Simulation summary

According to PBEsol, PbHCl (space group P6$_{3}$/mmc, no. 194) has a ΔH$_{f}$ of -0.4 eV per atom.

According to PBE+U, GdNi9Sn4 (space group I4/mcm) has a largest local spin magnetic moment μ$_{spin}$ of 6.930 Bohr magnetons.

At the GFN1-xTB (tight binding) level, hexagonal BN (uniaxial [11$\bar{2}$0] strain of +2%, laterally clamped) shows a strain energy of 9.293 meV per atom and a uniaxial stress (tension positive) of 15.90 GPa.

According to PBEsol, TaTiC$_{2}$ (space group R$\bar{3}$m, no. 166) (+3% (0001) biaxial strain) has a volume per atom of 11 Å³/atom.